Calculations on LaPtZn₂Al (Imm2) with r2SCAN yield a spectral width of the indefinite-permittivity range of 0.00 eV and an average interband dielectric loss factor ε″ over the 800–2500 nm band of 45. Calculations on LaPtZn₂ (Cmcm) with r2SCAN yield a second-order elastic constant C44 of 28.3 GPa, a second-order elastic constant C55 of 56.5 GPa and a second-order elastic constant C66 of 16.6 GPa. With r2SCAN+rVV10, we obtain for La₂Ru₂I (P6₃/mmc) an imaginary part of the dielectric constant due to interband transitions at 0.5 eV of 13, an imaginary part of the dielectric constant due to interband transitions at 0.75 eV of 19, an imaginary part of the dielectric constant due to interband transitions at 1 eV of 17, an imaginary part of the dielectric constant due to interband transitions at 1.25 eV of 19, an imaginary part of the dielectric constant due to interband transitions at 1.5 eV of 17 and an imaginary part of the dielectric constant due to interband transitions at 2 eV of 14. With r2SCAN, we obtain for Cu₆Zn₂Ge (P-1) a number of 4p electrons per germanium atom in filled states of 3.6 and an occupied Ge 4p band center relative to the Fermi level of -4.47 eV. With r2SCAN, we obtain for Sc₅FeZn₄ (P4/mmm) a Sc-3d N(EF) per eV per Sc atom of 1.01, a Fe-3d N(EF) per eV per Fe atom of 1.58 and a Zn-3d N(EF) per eV per Zn atom of 0.019. Calculations on Au5As (Amm2) with r2SCAN yield a reflectivity (450 nm) of 57 %, a reflectivity (550 nm) of 68 %, a reflectivity (633 nm) of 73 % and a reflectivity (650 nm) of 73 %. With r2SCAN, we obtain for Sc₄O (Pm-3m) a number of 3d electrons per scandium atom in filled states of 1.8, an occupied Sc 3d band center relative to the Fermi level of -1.24 eV, a number of 2p electrons per oxygen atom in filled states of 5.0 and an occupied O 2p band center relative to the Fermi level of -6.25 eV. Calculations on Ba2MnGe2O7 (P-421m) with r2SCAN+U yield an n-type DOS effective mass of 0.43 m₀, an effective density of states in the conduction band at room temperature of 7e+18 cm^-3, an energy of the next same-spin conduction band above the lowest conduction band of 1.84 eV, a hole density-of-states effective mass of 19 m₀, a NV (300 K) of 2.1e+21 cm^-3 and a splitting between the top valence band and the next same-spin band of 0.45 eV. Calculations on Fe₄Ni₃ (P6/mmm) with r2SCAN yield a smallest iron–iron separation d_min of 2.20 Å, a smallest nickel–nickel separation d_min of 2.28 Å and a shortest Fe–Ni bond length of 2.55 Å. Calculations on Ca₁₃Mg₂ (P-1) with r2SCAN yield an average QTAIM charge of Ca of 0.49 e and an average QTAIM charge of Mg of -2.78 e. With r2SCAN, we obtain for YIrSbO (P4/nmm) an unscreened plasma energy of the conduction electrons of 3.27 eV, a lowest of the three principal unscreened plasma energies of 0.97 eV, an energy of the lowest-lying plasmon of 14.96 eV, an interband threshold energy Eib of 0.71 eV, an absorptance averaged over the solar spectrum in the opaque limit of 60 % and a visible transmittance T_vis at a film thickness of 10 nm of 33 %. With r2SCAN+rVV10, we obtain for Th₂H₂TeSe₂ (R-3m) a me* of 0.72 m₀. With r2SCAN, we obtain for Zr₄Zn₃ (I4/mmm) an unscreened plasma energy of the conduction electrons of 3.60 eV, a lowest of the three principal unscreened plasma energies of 2.70 eV, an energy of the lowest-lying plasmon of 15.09 eV, an absorptance averaged over the solar spectrum in the opaque limit of 41 %, a visible transmittance T_vis at a film thickness of 10 nm of 20 % and a spectral width of the indefinite-permittivity range of 0.00 eV. With r2SCAN, we obtain for magnesium hydroxyfluoride (Pnma) an electron effective mass along [010] of 0.49 m₀, an electron mass parallel to the a-axis of 0.49 m₀ and a c-axis electron effective mass of 0.50 m₀. Calculations on Rb2PrCl5 (Pnma) with r2SCAN+rVV10 yield a second-order elastic constant C11 of 29.3 GPa, a second-order elastic constant C12 of 16.8 GPa, a second-order elastic constant C13 of 11.1 GPa, a second-order elastic constant C22 of 48.4 GPa, a second-order elastic constant C23 of 20.0 GPa and a second-order elastic constant C33 of 33.4 GPa. With r2SCAN, we obtain for NaSr₃RhO₆ (R-3c) an O quadrupolar coupling constant CQ (absolute value) of 5.67 MHz and a highest O NQR frequency of 1.66 MHz.